Calculated properties

LAK on r2SCAN geometries gives an O atom (bonded to 2 In and 1 Zn; 3.98 Å from the defect) at an O vacancy holding one H (charge -1; as H on metal; the missing O was bonded to 3 In and 1 Zn; nearest metals In at 2.1 Å, Zn at 2.3 Å, In at 2.5 Å, In at 2.8 Å and Ga at 3.0 Å) in amorphous InGaZnO4 (remark: such values missed their lab check; a learned potential made the glass; it may ionize in a larger cell; metals trap two of the electrons, and in HSE06 such forms are almost never as stable as charge +1; includes a lasting rearrangement of the glass) a quadrupole coupling C_Q of ¹⁷O of 4.81 MHz.